Simulation summary

crystal; system; method; remark; result
InGaZnO4 in the amorphous phase; "O atom (bonded to 1 In, 1 Ga and 1 Zn; 2.73 Å from the defect) at interstitial H (charge -1; as a hydroxyl; nearest metals Zn at 2.3 Å, Ga at 2.3 Å, Ga at 2.5 Å, Ga at 2.6 Å and Zn at 2.9 Å)"; HSE06 on r2SCAN geometries; "such values missed their lab check; a learned potential made the glass; it may ionize in a larger cell; metals trap two of the electrons, and in HSE06 such forms are almost never as stable as charge +1"; ¹⁷O quadrupolar coupling constant C_Q -4.79 MHz
amorphous oxide with a metal composition of In:Ga:Zn = 1:1:4; "O atom (bonded to 1 Ga and 3 Zn; 2.68 Å from the defect) at an O vacancy holding two H (charge 0; as two H on metals; the missing O was bonded to 2 Ga and 1 Zn; nearest metals Zn at 1.9 Å, Ga at 1.9 Å, Ga at 2.1 Å, Ga at 3.0 Å and Ga at 3.1 Å)"; LAK on r2SCAN geometries; "such values missed their lab check; a learned potential made the glass; includes a lasting rearrangement of the glass"; ¹⁷O quadrupolar coupling constant C_Q 1.83 MHz
amorphous In-Ga-Zn oxide (In:Ga:Zn = 5:1:6); "O atom (bonded to 2 Ga and 1 Zn; 3.35 Å from the defect) at an O vacancy (charge 0; the missing O was bonded to 2 In, 1 Ga and 1 Zn; nearest metals Ga at 1.6 Å, In at 1.8 Å, Zn at 2.3 Å, In at 2.7 Å and In at 3.5 Å)"; DFT-r2SCAN; "such values missed their lab check; a learned potential made the glass"; "¹⁷O quadrupolar coupling constant C_Q 4.89 MHz; EFG tensor asymmetry 0.28"
amorphous oxide with a metal composition of In:Ga:Zn = 3:1:2; "O atom (bonded to 1 In, 1 Ga and 2 Zn; 2.50 Å from the defect) at an O vacancy holding two H (charge 0; as two H on metals; the missing O was bonded to 1 In, 1 Ga and 2 Zn; nearest metals Zn at 1.9 Å, Ga at 1.9 Å, Zn at 2.2 Å, In at 2.8 Å and Ga at 3.4 Å)"; DFT-r2SCAN; "such values missed their lab check; a learned potential made the glass"; "¹⁷O quadrupolar coupling constant C_Q -2.13 MHz; EFG tensor asymmetry 0.77"
amorphous In2O3; O atom (bonded to 3 In at 2.01 to 2.10 Å), defect-free, quenched sample 1; LAK on r2SCAN geometries; "such values missed their lab check; a learned potential made the glass"; ¹⁷O quadrupolar coupling constant C_Q 5.99 MHz
amorphous In-Ga-Zn oxide (In:Ga:Zn = 1:3:2); O atom (bonded to 1 In, 1 Ga and 1 Zn at 1.83 to 2.06 Å), defect-free, quenched sample 3; r2SCAN with semicore states; "such values missed their lab check; a learned potential made the glass"; ¹⁷O quadrupolar coupling constant C_Q 4.72 MHz
amorphous oxide with a metal composition of In:Ga:Zn = 1:1:2; "O atom (bonded to 1 In, 1 Ga and 1 Zn; 3.48 Å from the defect) at an O vacancy (charge +2; the missing O was bonded to 2 In and 2 Zn; nearest metals In at 2.0 Å, Zn at 2.4 Å, In at 2.5 Å, Zn at 3.2 Å and Zn at 3.3 Å)"; DFT-r2SCAN; "such values missed their lab check; a learned potential made the glass; includes a lasting rearrangement of the glass"; "¹⁷O quadrupolar coupling constant C_Q 4.53 MHz; EFG tensor asymmetry 0.41"
a-InZnO (In:Zn = 1:2); "O atom (bonded to 2 In and 2 Zn; 2.82 Å from the defect) at interstitial H (charge -1; as H on metal; nearest metals Zn at 1.7 Å, Zn at 1.7 Å, Zn at 1.8 Å, Zn at 2.8 Å and In at 3.2 Å)"; DFT-r2SCAN; "such values missed their lab check; a learned potential made the glass; it may ionize in a larger cell; usually not the lowest form at this charge"; "¹⁷O quadrupolar coupling constant C_Q 1.77 MHz; EFG tensor asymmetry 0.34"
amorphous oxide with a metal composition of In:Ga:Zn = 1:3:6; "O atom (bonded to 3 Zn; 2.81 Å from the defect) at an O vacancy holding two H (charge 0; as two H on metals; the missing O was bonded to 1 In, 1 Ga and 1 Zn; nearest metals Ga at 2.2 Å, Zn at 2.2 Å, In at 2.3 Å, Zn at 3.3 Å and Zn at 3.5 Å)"; DFT-r2SCAN; "such values missed their lab check; a learned potential made the glass"; "¹⁷O quadrupolar coupling constant C_Q 4.59 MHz; EFG tensor asymmetry 0.27"
a-InZnO (In:Zn = 1:1); "O atom (bonded to 1 In and 2 Zn; 3.82 Å from the defect) at an O vacancy holding two H (charge +2; as one H on metal and a hydroxyl; the missing O was bonded to 4 In; nearest metals In at 1.9 Å, In at 2.2 Å, In at 2.3 Å, In at 2.3 Å and Zn at 3.5 Å)"; HSE06 on r2SCAN geometries; "such values missed their lab check; a learned potential made the glass"; ¹⁷O quadrupolar coupling constant C_Q 3.28 MHz
a-InGaO (In:Ga = 3:1); "O atom (bonded to 2 Ga; to 1 In and 2 Ga without the defect; 2.47 Å from the defect) at an O vacancy (charge 0; the missing O was bonded to 1 In and 2 Ga; nearest metals Ga at 2.0 Å, In at 2.0 Å, Ga at 2.7 Å, Ga at 3.2 Å and In at 3.5 Å)"; HSE06 on r2SCAN geometries; "such values missed their lab check; a learned potential made the glass"; ¹⁷O quadrupolar coupling constant C_Q -4.81 MHz
amorphous oxide with a metal composition of In:Ga:Zn = 3:1:1; "O atom (bonded to 2 In and 1 Ga; 3.80 Å from the defect) at an O vacancy holding one H (charge -1; as H on metal; the missing O was bonded to 2 In and 1 Zn; nearest metals Ga at 1.1 Å, Zn at 1.8 Å, Zn at 2.0 Å, In at 3.3 Å and Zn at 3.4 Å)"; DFT-r2SCAN; "such values missed their lab check; a learned potential made the glass; it may ionize in a larger cell; metals trap two of the electrons, and in HSE06 such forms are almost never as stable as charge +1"; "¹⁷O quadrupolar coupling constant C_Q 2.92 MHz; EFG tensor asymmetry 0.60"
amorphous oxide with a metal composition of In:Ga:Zn = 2:2:1; "O atom (bonded to 1 In and 2 Ga; 2.70 Å from the defect) at interstitial H (charge -1; as H on metal; nearest metals In at 1.7 Å, Ga at 2.5 Å, Ga at 2.6 Å, Zn at 3.2 Å and Ga at 3.3 Å)"; HSE06 on r2SCAN geometries; "such values missed their lab check; a learned potential made the glass; usually not the lowest form at this charge; includes a lasting rearrangement of the glass"; ¹⁷O quadrupolar coupling constant C_Q 5.99 MHz
amorphous In-Ga-Zn oxide (In:Ga:Zn = 4:2:3); "O atom (bonded to 3 In; 3.98 Å from the defect) at an O vacancy (charge +2; the missing O was bonded to 1 In, 1 Ga and 2 Zn; nearest metals Zn at 2.3 Å, Zn at 2.3 Å, Ga at 2.9 Å, Ga at 3.2 Å and In at 3.7 Å)"; LAK on r2SCAN geometries; "such values missed their lab check; a learned potential made the glass; includes a lasting rearrangement of the glass"; ¹⁷O quadrupolar coupling constant C_Q 5.46 MHz
a-InGaO (In:Ga = 1:1); "O atom (bonded to 2 In and 1 Ga; 2.60 Å from the defect) at interstitial H (charge -1; as H on metal; nearest metals Ga at 1.7 Å, In at 2.0 Å, Ga at 2.7 Å, In at 3.3 Å and In at 3.3 Å)"; LAK on r2SCAN geometries; "such values missed their lab check; a learned potential made the glass; usually not the lowest form at this charge"; ¹⁷O quadrupolar coupling constant C_Q 4.38 MHz
amorphous In-Ga oxide (In:Ga = 1:5); "O atom (bonded to 3 Ga; 2.90 Å from the defect) at interstitial H (charge -1; as H on metal; nearest metals Ga at 1.7 Å, Ga at 1.8 Å, Ga at 2.3 Å, Ga at 2.8 Å and In at 3.3 Å)"; DFT-r2SCAN; "such values missed their lab check; a learned potential made the glass; usually not the lowest form at this charge"; "¹⁷O quadrupolar coupling constant C_Q 4.70 MHz; EFG tensor asymmetry 0.34"
Ga2O3 in the amorphous phase; "O atom (bonded to 2 Ga; to 3 Ga without the defect; 3.13 Å from the defect) at an O vacancy (charge 0; the missing O was bonded to 3 Ga; nearest metals Ga at 1.6 Å, Ga at 1.6 Å, Ga at 1.9 Å, Ga at 3.4 Å and Ga at 3.5 Å)"; DFT-r2SCAN; "such values missed their lab check; a learned potential made the glass"; "¹⁷O quadrupolar coupling constant C_Q -5.45 MHz; EFG tensor asymmetry 0.38"
amorphous In-Ga-Zn oxide (In:Ga:Zn = 4:1:1); "O atom (bonded to 2 In and 1 Ga; 3.34 Å from the defect) at interstitial H (charge -1; as H on metal; nearest metals In at 1.8 Å, In at 2.5 Å, In at 2.9 Å, Zn at 3.3 Å and Zn at 3.5 Å)"; LAK on r2SCAN geometries; "such values missed their lab check; a learned potential made the glass; usually not the lowest form at this charge; includes a lasting rearrangement of the glass; the sign means little, as η is near 1"; ¹⁷O quadrupolar coupling constant C_Q -2.57 MHz
a-GaZnO (Ga:Zn = 1:2); "O atom (bonded to 1 Ga and 2 Zn; 2.59 Å from the defect) at interstitial H (charge -1; as H on metal; nearest metals Ga at 1.5 Å, Zn at 2.2 Å, Zn at 2.3 Å, Zn at 2.9 Å and Zn at 3.4 Å)"; DFT-r2SCAN; "such values missed their lab check; a learned potential made the glass; usually not the lowest form at this charge"; "¹⁷O quadrupolar coupling constant C_Q 4.50 MHz; EFG tensor asymmetry 0.54"
amorphous oxide with a metal composition of In:Ga:Zn = 2:3:1; "O atom (bonded to 2 In and 1 Ga; to 3 In and 1 Ga without the defect; 2.32 Å from the defect) at an O vacancy holding two H (charge 0; as two H on metals; the missing O was bonded to 1 In and 2 Ga; nearest metals Ga at 1.8 Å, In at 2.1 Å, Ga at 2.5 Å, Zn at 3.3 Å and Ga at 3.4 Å)"; LAK on r2SCAN geometries; "such values missed their lab check; a learned potential made the glass"; ¹⁷O quadrupolar coupling constant C_Q -3.88 MHz